Computed values

[PET-OMAD-S+D3(BJ) (machine-learned potential)] In3SSe2 (space group Cm, no. 8), nanosheet, 1-layer-thick film: formation energy = -0.38 eV/atom